Calculated properties

| compound | symmetry | case | method | result |
|---|---|---|---|---|
| Ga2PdHf | P4/mmm, #123 | - | r²SCAN | electron occupation of the 4p subshell per gallium atom 2.1; gallium 4p band centre (filled states only, Fermi level at zero) -3.59 eV |
| Zn2ScSi2 | C2/m, #12 | - | r²SCAN | interband ε2 at 0.5 eV 20; interband ε2 at 0.75 eV 28; interband ε2 at 1 eV 29; interband ε2 at 1.25 eV 27; interband ε2 at 1.5 eV 22; interband ε2 at 2 eV 18 |
| AlGaFe | I4mm, #107 | - | r²SCAN | formation enthalpy -0.1 eV per atom |
| CdBiO2F | P2_1/m, #11 | - | HSE06 | theoretical VBM–CBM gap 3.9 eV |
| YCmS3 | Cmcm, #63 | - | r²SCAN | nearest-neighbour Y–S distance 2.67 Å; dNN(Cm–S) 2.76 Å |
| Li4RuTcO6 | C2 | 99Ru Mössbauer spectrum | r²SCAN | Ru isomer shift δ (vs. Ru metal) -0.33 mm/s; ruthenium nuclear quadrupole coupling e²Qq 1.24 mm/s; principal EFG component Vzz at the Ru site 16.0 ×10²¹ V/m²; ruthenium electric field gradient (EFG) asymmetry parameter 0.11 |
| AlLaCa2O | P4/mmm, #123 | - | r²SCAN | CIE 1976 lightness 74; CIELAB red-green coordinate a* -2; colour coordinate b* 1; C*ab 3 |
| Ga4Pt2RhBa | R-3m, #166 | - | r²SCAN | hyperbolic window width 0.00 eV; average interband ε₂ between 800 and 2500 nm 26 |